{"formula": "Sn3Si4C5Ge2", "sg": "Cm", "case": "at 4.5 gigapascals", "xc": "PBE+SOC", "electronic density of states near the Fermi level (within about 0.4 eV) [states/eV per atom]": 0.160}
{"formula": "TiRuNi2Si8", "sg": "Cmmm", "case": "at 8 GPa", "xc": "DFT-PBEsol", "electronic density of states near the Fermi level (within about 0.4 eV) [states/eV per atom]": 0.297}
{"formula": "WTi2SnS8", "sg": "C2/m", "case": "+2% uniaxial strain along [001], other dimensions held", "xc": "vdW-DF-cx", "electronic density of states near the Fermi level (within about 0.4 eV) [states/eV per atom]": 0.388}
{"formula": "TiV2NbO8", "sg": "C2/m", "case": "+1.6% biaxial strain in the (010) plane", "xc": "DFT-PBEsol", "electronic density of states near the Fermi level (within about 0.4 eV) [states/eV per atom]": 0.477, "spin polarization near E_F [%]": 89.85, "highest spin magnetic moment among all atomic sites [μB]": 1.319}
{"formula": "Mo3TaS6Se2", "sg": "Imm2", "case": "ε = +2% along [100], all other strain components zero", "xc": "AM05", "remark": "doubtful", "electronic density of states near the Fermi level (within about 0.4 eV) [states/eV per atom]": 0.231}
{"formula": "Janus PtSSe", "sg": "P3m1", "case": "P3m1 order with 50% unlike pairs", "xc": "r²SCAN+D3(BJ)", "remark": "doubtful", "electronic density of states near the Fermi level (within about 0.4 eV) [states/eV per atom]": 0.146}
{"formula": "Hf3ZrN2 (hafnium zirconium nitride)", "sg": "Imma", "xc": "DFT-PBEsol", "electronic density of states near the Fermi level (within about 0.4 eV) [states/eV per atom]": 0.444}
{"formula": "Ru5Rh intermetallic", "sg": "P-3m1", "xc": "revPBE", "electronic density of states near the Fermi level (within about 0.4 eV) [states/eV per atom]": 0.944}
{"formula": "Zr5SnN6 (zirconium tin nitride)", "sg": "C2/m", "xc": "DFT-PBEsol", "electronic density of states near the Fermi level (within about 0.4 eV) [states/eV per atom]": 0.338}
{"formula": "Si6CSn5", "sg": "Cm", "case": "-1.2% [100] uniaxial strain", "xc": "DFT-PBE", "electronic density of states near the Fermi level (within about 0.4 eV) [states/eV per atom]": 0.384, "strain energy E_s [meV/atom]": 0.530, "longitudinal stress in uniaxial tension (+) or compression (−) [GPa]": -0.512}
{"formula": "CdNi3Ge4O8", "sg": "Pm", "xc": "DFT-r2SCAN", "remark": "not the ground state", "electronic density of states near the Fermi level (within about 0.4 eV) [states/eV per atom]": 0.129, "spin polarization near E_F [%]": -82.16, "highest spin magnetic moment among all atomic sites [μB]": 1.614}
{"formula": "LaB12Si", "sg": "P4/mmm", "xc": "DFT-PBEsol", "electronic density of states near the Fermi level (within about 0.4 eV) [states/eV per atom]": 0.140}
{"formula": "PtSn3P2 (platinum tin phosphide)", "sg": "P1", "xc": "BLYP", "electronic density of states near the Fermi level (within about 0.4 eV) [states/eV per atom]": 0.178}
{"formula": "Ce2Ru3Pt3B4 (cerium ruthenium platinum boride)", "sg": "P6/mmm", "case": "+0.75% [0001] uniaxial strain", "xc": "DFT-PBEsol", "remark": "doubtful", "electronic density of states near the Fermi level (within about 0.4 eV) [states/eV per atom]": 0.998, "spin polarization near E_F [%]": 17.21, "highest spin magnetic moment among all atomic sites [μB]": 0.280}
{"formula": "Pd5Ru2Ge2Si2", "sg": "P3m1", "xc": "DFT-PBEsol", "electronic density of states near the Fermi level (within about 0.4 eV) [states/eV per atom]": 0.495}
{"formula": "Nb3CS2", "sg": "P-3m1", "case": "at 6 gigapascals", "xc": "LAK", "electronic density of states near the Fermi level (within about 0.4 eV) [states/eV per atom]": 0.608}
{"formula": "W2MoReS8 (tungsten molybdenum rhenium sulfide)", "sg": "Pmm2", "case": "-0.75% [100] uniaxial strain", "xc": "DFT-r2SCAN", "electronic density of states near the Fermi level (within about 0.4 eV) [states/eV per atom]": 0.215}
{"formula": "Sc2Nb2AuAg", "sg": "P1", "case": "P1 order", "xc": "DFT-r2SCAN", "electronic density of states near the Fermi level (within about 0.4 eV) [states/eV per atom]": 0.700}
{"formula": "W2TiVO8 (tungsten titanium vanadium oxide)", "sg": "Immm", "case": "ε_biax = -2.4% in the (001) plane", "xc": "LDA+U", "remark": "not the ground state", "electronic density of states near the Fermi level (within about 0.4 eV) [states/eV per atom]": 0.256, "spin polarization near E_F [%]": -0.94, "highest spin magnetic moment among all atomic sites [μB]": 1.841}
{"formula": "ZrHfH2", "sg": "Pmm2", "xc": "DFT-PBE", "electronic density of states near the Fermi level (within about 0.4 eV) [states/eV per atom]": 0.517}
{"formula": "Ca2Si3C", "sg": "R32", "case": "+2.4% [1-100] uniaxial strain", "xc": "DFT-PBEsol", "electronic density of states near the Fermi level (within about 0.4 eV) [states/eV per atom]": 0.312}
{"formula": "MnFePtNi intermetallic", "sg": "Pmm2", "xc": "DFT (LDA)", "electronic density of states near the Fermi level (within about 0.4 eV) [states/eV per atom]": 1.073, "highest spin magnetic moment among all atomic sites [μB]": 3.322}
{"formula": "TaNbW2S8", "sg": "P1", "case": "-1% biaxial strain in the (100) plane", "xc": "vdW-DF2", "remark": "doubtful: the average over energy may be far from the value at the Fermi level itself, and can even change the other way", "electronic density of states near the Fermi level (within about 0.4 eV) [states/eV per atom]": 0.421}
{"formula": "Mg10TlGa", "sg": "C2", "xc": "DFT-r2SCAN", "electronic density of states near the Fermi level (within about 0.4 eV) [states/eV per atom]": 0.348}
{"formula": "HfZrTi2Si8 (hafnium zirconium titanium silicide)", "sg": "C222", "case": "[100]–[001] shear strain: +2.4%", "xc": "DFT-PBEsol", "electronic density of states near the Fermi level (within about 0.4 eV) [states/eV per atom]": 0.342, "strain energy E_s [meV/atom]": 2.904, "shear stress [GPa]": 2.585}
{"formula": "Pt8GeSi3", "sg": "Pm", "xc": "RPBE", "electronic density of states near the Fermi level (within about 0.4 eV) [states/eV per atom]": 0.166}
{"formula": "TiIr2NbO8", "sg": "Cmmm", "case": "at 4 GPa", "xc": "DFT-PBE", "electronic density of states near the Fermi level (within about 0.4 eV) [states/eV per atom]": 0.339}
{"formula": "TaNbC2 (tantalum niobium carbide)", "sg": "Fd-3m", "xc": "DFT-r2SCAN", "electronic density of states near the Fermi level (within about 0.4 eV) [states/eV per atom]": 0.321, "total energy with respect to the R-3m-ordered phase [meV/atom]": -0.085}
{"formula": "Ti3Nb3Al2C4 (titanium niobium aluminum carbide)", "sg": "P-3m1", "xc": "MS2", "electronic density of states near the Fermi level (within about 0.4 eV) [states/eV per atom]": 0.304}
{"formula": "orthorhombic MoGe2", "xc": "WC", "electronic density of states near the Fermi level (within about 0.4 eV) [states/eV per atom]": 0.148}
{"formula": "spinel In2NiS4", "xc": "DFT-PBEsol", "electronic density of states near the Fermi level (within about 0.4 eV) [states/eV per atom]": 0.659, "spin polarization near E_F [%]": -27.13, "highest spin magnetic moment among all atomic sites [μB]": 0.774}
{"formula": "Mn3SnN (manganese tin nitride)", "sg": "R-3m", "case": "at 4 gigapascals", "xc": "DFT (LDA)", "electronic density of states near the Fermi level (within about 0.4 eV) [states/eV per atom]": 0.930, "highest spin magnetic moment among all atomic sites [μB]": 1.809, "experimental value": "Mn3SnN (T1 tetragonal (c/a > 1)) at ambient pressure: ordered moment = 3.5 μB (for Mn, Mn(III) site, approximate, preliminary data, neutron diffraction)"}